Within HSE06 (partly with r2SCAN force constants) + T-matrix and Boltzmann transport, La on C's site in 3C-SiC (F-43m) (charge +3, La relaxed off the site, no free-carrier scattering, 1e20 defects/cm³) (remark: the same calculation in r2SCAN missed its lab check on dopants that give free carriers; the defect's scattering is probably a little low; may not be converged in the phonon mesh; from a small supercell, whose images affect the defect strongly) is found to have a 200 K lattice thermal conductivity of 159 W/(m·K), a 400 K lattice thermal conductivity of 113 W/(m·K) and a 600 K lattice thermal conductivity of 89.9 W/(m·K).